Computed values

Q: What does HSE06 give for La₂TeI₂ (space group R3̄m)?
A: The calculated electronic band gap is 0.00 eV.

Q: What does HSE06 give for ammonium bromide phase IV?
A: The calculated electronic band gap is 5.50 eV.

Q: What does r2SCAN give for NdZn₁₁ (space group I4₁/amd) (remark: 4f levels left out)?
A: The calculated electronic band gap is 0.00 eV.

Q: What does r2SCAN give for LiLaCd₂O₄ (space group Cmcm)?
A: The calculated electronic band gap is 2.23 eV.

Task: estimate the r2SCAN result for Ti₆InGa (space group Pm3̄).
Answer: calculated electronic band gap 0.00 eV

Q: What does HSE06 give for Hg₂PBrCl (space group C2/m)?
A: The calculated electronic band gap is 2.13 eV.

Q: What does HSE06 give for ErPS (space group Pnma) (remark: 4f levels left out)?
A: The calculated electronic band gap is 0.68 eV.

Task: estimate the HSE06 result for aurous chloride (AuCl) (space group I4₁/amd).
Answer: calculated electronic band gap 2.14 eV

Task: estimate the HSE06 result for Sr₂NpZrS₆ (space group P2₁/c).
Answer: calculated electronic band gap 2.48 eV

Q: What does HSE06 give for C12H9FN2O (space group Cc)?
A: The calculated electronic band gap is 3.95 eV.

Q: What does HSE06 give for RbBa₄P₃O (space group I4/mcm)?
A: The calculated electronic band gap is 1.82 eV.

Task: estimate the r2SCAN+rVV10 result for NaHgBr₃ (space group P1̄).
Answer: calculated electronic band gap 2.47 eV

Task: estimate the HSE06 result for Rb₂BaCeS₄ (space group Imma).
Answer: calculated electronic band gap 1.96 eV

Q: What does HSE06 give for Al₂TiI₆Br₂ (space group C2/m)?
A: The calculated electronic band gap is 2.99 eV.

Task: estimate the HSE06 result for Ba₂Mn₃Bi₂O₂ (space group I4/mmm).
Answer: calculated electronic band gap 0.85 eV

Q: What does r2SCAN give for Sr₂NpO₅ (space group C2/c)?
A: The calculated electronic band gap is 1.95 eV.

Task: estimate the r2SCAN result for CaFe2B6 (space group Immm).
Answer: calculated electronic band gap 0.00 eV

Q: What does HSE06 give for CaAtCl (space group C2/m)?
A: The calculated electronic band gap is 4.43 eV.

Q: What does r2SCAN give for KPb₂NpO₆ (space group C2/m)?
A: The calculated electronic band gap is 1.21 eV.

Task: estimate the HSE06 result for C₂₄H₁₆Cd₂N₁₄O₆ (space group P1̄).
Answer: calculated electronic band gap 2.95 eV

Task: estimate the r2SCAN result for Ta₃AsSe₃ (space group P6₃/m).
Answer: calculated electronic band gap 0.00 eV

Q: What does HSE06 give for SrBiPuO₆ (space group P3̄1c)?
A: The calculated electronic band gap is 2.87 eV.

Task: estimate the r2SCAN result for ScPd2Ga3 (space group P6/mmm).
Answer: calculated electronic band gap 0.00 eV

Task: estimate the HSE06 result for KMnAs₂O₇ (space group P1̄).
Answer: calculated electronic band gap 3.10 eV

Q: What does HSE06 give for Y₅AlTe₄ (space group I4/m)?
A: The calculated electronic band gap is 0.00 eV.

Task: estimate the r2SCAN result for Ti₃Mo₂In (space group P4/mmm).
Answer: calculated electronic band gap 0.00 eV

Task: estimate the HSE06 result for Li₃PrAs₂ (space group P3̄m1) (remark: 4f levels left out).
Answer: calculated electronic band gap 0.49 eV

Q: What does HSE06 give for Na₃AcO₃ (space group Pm3̄m)?
A: The calculated electronic band gap is 1.72 eV.

Q: What does HSE06 give for Sr₄Th₃UN₈ (space group R3̄m)?
A: The calculated electronic band gap is 0.00 eV.

Task: estimate the HSE06 result for Ta(PO₄)₂ (space group Pnma).
Answer: calculated electronic band gap 1.07 eV

Q: What does HSE06 give for CsNb₃SBr₇ (space group P2₁/c)?
A: The calculated electronic band gap is 0.00 eV.

Task: estimate the HSE06 result for V4CSe5 (space group C2/m).
Answer: calculated electronic band gap 0.10 eV